First-principles data

Crystal; Case; Method; Result
Nb_4/RuAl(110) (clean surface); lowest-energy 3D or upright configuration; PBEsol; "r_min(Nb-Nb) within the cluster 2.46 Å; distance to the nearest surface Ru atom 2.45 Å; q_B(cluster) 0.83 e; Hirshfeld net spin population N↑ − N↓ of the cluster 0.0 μ_B; cluster–substrate binding energy excluding the relaxation of the detached cluster (positive = bound) 11.87 eV"
Nb6/Al(111); lowest-energy 3D or upright configuration; r²SCAN+rVV10; "r_min(Nb-Nb) within the cluster 2.45 Å; distance to the nearest surface Al atom 2.62 Å; Hirshfeld net spin population N↑ − N↓ of the cluster 0.5 μ_B; cluster–substrate binding energy excluding the relaxation of the detached cluster (positive = bound) 12.57 eV"